Task: estimate the r²SCAN result for monoclinic BaMg₃Ga₂ [C2/m] (remark: metallic, and in good metals electrons carry most of the heat).
Answer: K/G 1.62, longitudinal acoustic velocity 4.35 km s⁻¹, shear wave velocity 2.53 km s⁻¹, mean sound velocity vm 2.81 km s⁻¹, characteristic Debye temperature Θ 284 K and glass limit of κ_lat 0.60 W/(m K)

Q: What does r²SCAN give for quaternary Heusler MnCoRhSn (remark: metallic, and in good metals electrons carry most of the heat)?
A: The K/G is 2.22, the longitudinal acoustic velocity is 5.28 km s⁻¹, the shear wave velocity is 2.80 km s⁻¹, the mean sound velocity vm is 3.13 km s⁻¹, the characteristic Debye temperature Θ is 383 K and the glass limit of κ_lat is 1.0 W/(m K).

Q: What does r²SCAN give for hexagonal Rh₃ZnB [P6₃/mmc] (remark: metallic, and in good metals electrons carry most of the heat)?
A: The K/G is 4.88, the longitudinal acoustic velocity is 5.10 km s⁻¹, the shear wave velocity is 2.05 km s⁻¹, the mean sound velocity vm is 2.32 km s⁻¹, the characteristic Debye temperature Θ is 295 K and the glass limit of κ_lat is 0.94 W/(m K).

Q: What does r²SCAN+U give for orthorhombic praseodymium chromite [Pnma]?
A: The K/G is 1.91, the longitudinal acoustic velocity is 6.84 km s⁻¹, the shear wave velocity is 3.80 km s⁻¹, the mean sound velocity vm is 4.23 km s⁻¹, the characteristic Debye temperature Θ is 555 K and the glass limit of κ_lat is 1.6 W/(m K).

Task: estimate the r²SCAN result for CaY2ZrO6 [R3].
Answer: K/G 2.17, longitudinal acoustic velocity 6.89 km s⁻¹, shear wave velocity 3.68 km s⁻¹, mean sound velocity vm 4.11 km s⁻¹, characteristic Debye temperature Θ 508 K and glass limit of κ_lat 1.4 W/(m K)

Q: What does r²SCAN give for hexagonal Ba₃MgPt₂O₉ [P6₃/mmc] (remark: metallic, and in good metals electrons carry most of the heat)?
A: The K/G is 2.31, the longitudinal acoustic velocity is 4.81 km s⁻¹, the shear wave velocity is 2.52 km s⁻¹, the mean sound velocity vm is 2.82 km s⁻¹, the characteristic Debye temperature Θ is 350 K and the glass limit of κ_lat is 0.95 W/(m K).

Task: estimate the r²SCAN result for orthorhombic CaYIn₄ [Pmmm] (remark: metallic, and in good metals electrons carry most of the heat).
Answer: K/G 1.77, longitudinal acoustic velocity 3.84 km s⁻¹, shear wave velocity 2.18 km s⁻¹, mean sound velocity vm 2.42 km s⁻¹, characteristic Debye temperature Θ 244 K and glass limit of κ_lat 0.52 W/(m K)

Task: estimate the r²SCAN result for monoclinic SrAuScSe₃ [P2₁/m].
Answer: K/G 2.60, longitudinal acoustic velocity 3.50 km s⁻¹, shear wave velocity 1.77 km s⁻¹, mean sound velocity vm 1.98 km s⁻¹, characteristic Debye temperature Θ 204 K and glass limit of κ_lat 0.47 W/(m K)

Task: estimate the r²SCAN result for tetragonal BaAlGeF [P4/nmm].
Answer: K/G 1.73, longitudinal acoustic velocity 4.44 km s⁻¹, shear wave velocity 2.54 km s⁻¹, mean sound velocity vm 2.82 km s⁻¹, characteristic Debye temperature Θ 299 K and glass limit of κ_lat 0.67 W/(m K)

Q: What does r²SCAN give for orthorhombic Ca₂Pt₄Al₃ [Cmce] (remark: metallic, and in good metals electrons carry most of the heat)?
A: The K/G is 2.83, the longitudinal acoustic velocity is 4.34 km s⁻¹, the shear wave velocity is 2.13 km s⁻¹, the mean sound velocity vm is 2.39 km s⁻¹, the characteristic Debye temperature Θ is 272 K and the glass limit of κ_lat is 0.70 W/(m K).

Task: estimate the r²SCAN+U result for monoclinic LiFeSiO₄ [Pc].
Answer: K/G 2.13, longitudinal acoustic velocity 5.80 km s⁻¹, shear wave velocity 3.11 km s⁻¹, mean sound velocity vm 3.48 km s⁻¹, characteristic Debye temperature Θ 454 K and glass limit of κ_lat 1.3 W/(m K)

Task: estimate the r²SCAN result for tetragonal CaPd₄In₆ [I-42m] (remark: metallic, and in good metals electrons carry most of the heat).
Answer: K/G 2.86, longitudinal acoustic velocity 3.99 km s⁻¹, shear wave velocity 1.95 km s⁻¹, mean sound velocity vm 2.19 km s⁻¹, characteristic Debye temperature Θ 232 K and glass limit of κ_lat 0.56 W/(m K)

Q: What does r²SCAN give for orthorhombic CaAuAl₄ [Cmcm] (remark: metallic, and in good metals electrons carry most of the heat)?
A: The K/G is 1.63, the longitudinal acoustic velocity is 5.42 km s⁻¹, the shear wave velocity is 3.15 km s⁻¹, the mean sound velocity vm is 3.50 km s⁻¹, the characteristic Debye temperature Θ is 389 K and the glass limit of κ_lat is 0.91 W/(m K).

Task: estimate the r²SCAN result for GeSi3O8 [P3221].
Answer: K/G 1.05, longitudinal acoustic velocity 5.53 km s⁻¹, shear wave velocity 3.58 km s⁻¹, mean sound velocity vm 3.93 km s⁻¹, characteristic Debye temperature Θ 500 K and glass limit of κ_lat 1.3 W/(m K)

Task: estimate the r²SCAN result for hexagonal RhPdAs [P-62m] (remark: metallic, and in good metals electrons carry most of the heat).
Answer: K/G 3.47, longitudinal acoustic velocity 4.99 km s⁻¹, shear wave velocity 2.28 km s⁻¹, mean sound velocity vm 2.57 km s⁻¹, characteristic Debye temperature Θ 311 K and glass limit of κ_lat 0.88 W/(m K)

Task: estimate the r²SCAN result for NiCuZn6 [I4/mmm] (remark: metallic, and in good metals electrons carry most of the heat).
Answer: K/G 3.26, longitudinal acoustic velocity 4.49 km s⁻¹, shear wave velocity 2.10 km s⁻¹, mean sound velocity vm 2.36 km s⁻¹, characteristic Debye temperature Θ 299 K and glass limit of κ_lat 0.87 W/(m K)